Computed values

Within PBEsol+U, ScAuS<sub>2</sub> (scandium gold sulfide) (#160) is found to have a calculated band gap of 0.51 eV.